DFT results

compound; space group; system; functional; cell volume per atom [Å³/atom]
hexagonal La2Se2HF; P-6m2; -; DFT (r2SCAN); 20.6
trigonal MgZn2Te3; P3m1; -; DFT (PBEsol); 29.6
orthorhombic YGaTe3; Cmc21; -; rVV10; 34.8
tetragonal ScAl5N6; P-4m2; -1.6% biaxial strain in the (110) plane; MS1; 11.0
rhombohedral NbBS; R-3m; -; r²SCAN+D3(BJ)-ATM; 14.1
cubic Hf4Au4InGa3; P-43m; at 2 GPa; DFT (PBEsol); 20.0
monoclinic SrBi2O4; C2/m; -; HSE06+D3(BJ); 17.2
tetragonal AlTiPt6; P4/mmm; -; r²SCAN-L; 15.2